[r2SCAN with HSE06 band edges + a polaron self-interaction correction] HfZrO4 in P21, Ba on Hf's site, an ordered alloy, in the growth that favours it most, with chemical potentials relative to the elements of -5.74 eV for Ba and -9.21 eV for Hf (remark: not converged with the cell's size; not checked against measurements): formation energy with Fermi level at valence band top (charge -1) = 6.66 eV
[r2SCAN with HSE06 band edges] AlGa3P4 in #215, As_Al defect, an ordered alloy, in the growth that favours it most, with chemical potentials relative to the elements of 0 eV for As and -1.49 eV for Al (remark: the defect may not keep this charge in a larger cell; not checked against measurements): formation energy with Fermi level at valence band top (charge -2) = 6.77 eV
[r2SCAN+rVV10 with HSE06 band edges] monoclinic As2Se3, Au_i defect, in the growth that favours it most, with chemical potentials relative to the elements of -0.04 eV for Au (remark: a lower state may be missing; not checked against measurements): formation energy with Fermi level at valence band top (charge +2) = -0.26 eV, formation energy with Fermi level at valence band top (charge +1) = -0.12 eV, formation energy with Fermi level at valence band top (charge 0) = 1.65 eV, formation energy with Fermi level at valence band top (charge -1) = 2.78 eV, formation energy with Fermi level in mid gap = 0.88 eV
[r2SCAN with HSE06 band edges] Al7InN8 in #8, Pt_i defect, an ordered alloy, with chemical potentials relative to the elements of -1.88 eV for Pt (remark: a lower state may be missing; not checked against measurements): formation energy with Fermi level at valence band top (charge +1) = 6.01 eV, formation energy with Fermi level at valence band top (charge 0) = 7.51 eV, formation energy with Fermi level at valence band top (charge -1) = 12.38 eV, formation energy with Fermi level at valence band top (charge -2) = 17.42 eV, formation energy with Fermi level in mid gap = 7.51 eV
[r2SCAN with HSE06 band edges + a hydrogenic model with r2SCAN's band mass] ZnMgO2 in #26, Y_Mg defect, an ordered alloy, in the growth that favours it most, with chemical potentials relative to the elements of -4.76 eV for Y and -2.66 eV for Mg (remark: the host itself is unstable; the chemical potentials are unsure; not checked against measurements): formation energy with Fermi level at valence band top (charge 0) = 1.60 eV
[HSE06 hybrid DFT] Al7BN8 in #8, Cr_Al defect, an ordered alloy, on the 4b site with 4 N neighbours at a mean 1.90 Å, with the pure elements as reservoirs (remark: a hybrid suits this metal reservoir poorly; not checked against measurements): formation energy with Fermi level at valence band top (charge -1) = 6.09 eV, formation energy with Fermi level at valence band top (charge -2) = 10.57 eV
[HSE06 hybrid DFT] ceria (CeO2), Au_i defect, with the pure elements as reservoirs (remark: a lower state may be missing; an unsure finite-size correction; not checked against measurements): formation energy with Fermi level at valence band top (charge +5) = -2.45 eV
[r2SCAN with HSE06 band edges] AlInP2 in #115, C_P defect, in the growth that favours it most, with chemical potentials relative to the elements of 0 eV for C and -0.76 eV for P (remark: not checked against measurements): formation energy with Fermi level at valence band top (charge -1) = 2.83 eV, formation energy with Fermi level in mid gap = 1.70 eV
[r2SCAN with HSE06 band edges] Zn4SeS3 in P-43m, N on S's site, an ordered alloy, in the growth that favours it most, with chemical potentials relative to the elements of -1.03 eV for N and -1.97 eV for S (remark: not converged with the cell's size; not checked against measurements): formation energy with Fermi level at valence band top (charge 0) = 2.86 eV
[r2SCAN with HSE06 band edges] zinc-blende BP, Pd_B defect, in the growth that favours it most, with chemical potentials relative to the elements of -0.52 eV for Pd and -0.48 eV for B (remark: the defect may not keep this charge in a larger cell; an unsure finite-size correction; not checked against measurements): formation energy with Fermi level at valence band top (charge +3) = 3.69 eV
[r2SCAN+rVV10 with HSE06 band edges] cristobalite-like GeSe2 in I-42d, interstitial B, in the growth that favours it most, with chemical potentials relative to the elements of -0.11 eV for B (remark: a lower state may be missing; not checked against measurements): formation energy with Fermi level at valence band top (charge -2) = 5.66 eV, formation energy with Fermi level at valence band top (charge -3) = 7.22 eV
[r2SCAN+rVV10 with HSE06 band edges] Ge4Se3S in #2, Cr_Ge defect, an ordered alloy, on the 2i site with 1 S + 2 Se neighbours at a mean 2.53 Å, in the growth that favours it most, with chemical potentials relative to the elements of -1.76 eV for Cr and 0 eV for Ge (remark: the defect may not keep this charge in a larger cell; not checked against measurements): formation energy with Fermi level at valence band top (charge -2) = 4.37 eV
[HSE06 hybrid DFT] B-Ta2O5, Sn_Ta defect, with the pure elements as reservoirs (remark: a hybrid suits this metal reservoir poorly; not checked against measurements): formation energy with Fermi level at valence band top (charge +1) = 6.38 eV
[HSE06 hybrid DFT] Al3InP4 in #215, Si_i defect, an ordered alloy, with the pure elements as reservoirs (remark: a lower state may be missing; the guest may have taken a host atom's site; not checked against measurements): formation energy with Fermi level at valence band top (charge +4) = 0.17 eV, formation energy with Fermi level at valence band top (charge 0) = 3.92 eV
[r2SCAN with HSE06 band edges] zinc-blende GaP in #216, Au_i defect, in the growth that favours it most, with chemical potentials relative to the elements of 0 eV for Au (remark: a lower state may be missing; the defect may not keep this charge in a larger cell; an unsure finite-size correction; not checked against measurements): formation energy with Fermi level at valence band top (charge +3) = 3.02 eV
[r2SCAN+rVV10 with HSE06 band edges] CdMg3Te4 in #215, Be_Cd defect, an ordered alloy, in the growth that favours it most, with chemical potentials relative to the elements of 0 eV for Be and -0.11 eV for Cd (remark: not checked against measurements): formation energy with Fermi level at valence band top (charge +2) = 0.82 eV, formation energy with Fermi level at valence band top (charge 0) = 0.38 eV, formation energy with Fermi level in mid gap = 0.38 eV
[r2SCAN+rVV10 with HSE06 band edges] Al2SbAs in #115, P_i defect, an ordered alloy, in the growth that favours it most, with chemical potentials relative to the elements of -0.98 eV for P (remark: a lower state may be missing; an unsure finite-size correction; not checked against measurements): formation energy with Fermi level at valence band top (charge +3) = 2.84 eV
[r2SCAN with HSE06 band edges] Al2MgO4 spinel in #227, Zn_Mg defect, in the growth that favours it most, with chemical potentials relative to the elements of 0 eV for Zn and -2.5 eV for Mg (remark: not checked against measurements): formation energy with Fermi level at valence band top (charge 0) = -0.02 eV, formation energy with Fermi level in mid gap = -0.02 eV
[r2SCAN with HSE06 band edges] ferroelectric NbLiO3, Pb_Li defect, in the growth that favours it most, with chemical potentials relative to the elements of 0 eV for Pb and -2.27 eV for Li (remark: not checked against measurements): formation energy with Fermi level at valence band top (charge +3) = -6.91 eV, formation energy with Fermi level at valence band top (charge +2) = -4.00 eV, formation energy with Fermi level at valence band top (charge +1) = -1.60 eV, formation energy with Fermi level in mid gap = 0.64 eV
[r2SCAN with HSE06 band edges] rutile MgF2, O_F defect, in the growth that favours it most, with chemical potentials relative to the elements of -1.1 eV for O and -3.34 eV for F (remark: an unsure finite-size correction; not checked against measurements): formation energy with Fermi level at valence band top (charge +3) = 0.27 eV, formation energy with Fermi level at valence band top (charge +2) = 0.34 eV
[r2SCAN with HSE06 band edges] Al3YN4 in #8, Pb_Y defect, an ordered alloy, in the growth that favours it most, with chemical potentials relative to the elements of 0 eV for Pb and -2.89 eV for Y (remark: the host itself is unstable; the chemical potentials are unsure; not checked against measurements): formation energy with Fermi level at valence band top (charge +1) = -0.42 eV, formation energy with Fermi level in mid gap = 1.44 eV